Calculated properties

| Crystal | Case | Method | Remark | Initial-state O 1s binding energy relative to the average for oxygen in the defect-free film [eV] | Initial-state O 1s core-level shift (CLS) from the same atom's binding energy in the pristine structure [eV] |
|---|---|---|---|---|---|
| amorphous ternary oxide containing gallium and zinc in a mole ratio of 5 to 1 | O atom (bonded to 2 Ga and 1 Zn; 3.32 Å from the defect) at an O vacancy holding one H (charge +1; as H on metal; the missing O was bonded to 3 Ga; nearest metals Ga at 1.6 Å, Ga at 2.0 Å, Ga at 3.0 Å, Ga at 3.1 Å and Zn at 3.3 Å) | r²SCAN | not checked against measurements; a learned potential made the glass; includes a lasting rearrangement of the glass; without the cell's charged background, about 0.2 eV higher per unit of positive charge; with the core hole its sign may differ | -0.31 | -0.21 |
| amorphous ternary oxide containing indium and gallium in a mole ratio of 1 to 1 | O atom (bonded to 3 In and 1 Ga; 3.10 Å from the defect) at an O vacancy with one H 3.0 Å away (charge +1; as H on metal; the missing O was bonded to 2 In and 2 Ga; the metals nearest to the vacant site are In at 2.2 Å, Ga at 2.4 Å, Ga at 2.4 Å, In at 2.8 Å and Ga at 3.4 Å) | r²SCAN | not checked against measurements; a learned potential made the glass; without the cell's charged background, about 0.2 eV higher per unit of positive charge; with the core hole its sign may differ | 0.42 | 0.00 |
| amorphous ternary oxide containing gallium and zinc in a mole ratio of 1 to 2 | O atom (bonded to 1 Ga and 2 Zn; 2.96 Å from the defect) at interstitial H (charge -1; as a hydroxyl; nearest metals Zn at 2.5 Å, Zn at 2.6 Å, Ga at 2.7 Å, Zn at 2.7 Å and Ga at 2.7 Å) | r²SCAN | not checked against measurements; a learned potential made the glass; metals trap two of the electrons, and in HSE06 such forms are almost never as stable as charge +1; includes a lasting rearrangement of the glass; without the cell's charged background, about 0.2 eV higher per unit of positive charge; with the core hole its sign may differ | -0.16 | -0.14 |
| amorphous InGaZnO4 of low density (5.24 g/cm³) | O atom (bonded to 3 In and 1 Zn; to 2 In and 2 Zn without the defect; 3.03 Å from the defect) at an O vacancy with one H 4.2 Å away (charge -1; as H on metal; the missing O was bonded to 2 In and 1 Zn; the metals nearest to the vacant site are In at 1.6 Å, In at 1.8 Å, Zn at 2.2 Å, Zn at 2.6 Å and In at 3.4 Å) | r²SCAN | not checked against measurements; a learned potential made the glass; metals trap two of the electrons, and in HSE06 such forms are almost never as stable as charge +1; without the cell's charged background, about 0.2 eV higher per unit of positive charge; with the core hole its sign may differ | 0.17 | 0.46 |
| In-Ga-Zn oxide (amorphous, 3:1:1 metal atomic ratio) | O atom (bonded to 3 In and 1 Zn; 3.42 Å from the defect) at an O vacancy (charge +2; the missing O was bonded to 2 In and 2 Zn; nearest metals Zn at 2.2 Å, In at 2.5 Å, Zn at 2.6 Å, In at 2.7 Å and Zn at 3.6 Å) | r²SCAN | not checked against measurements; a learned potential made the glass; without the cell's charged background, about 0.2 eV higher per unit of positive charge; with the core hole its sign may differ | 0.10 | 0.21 |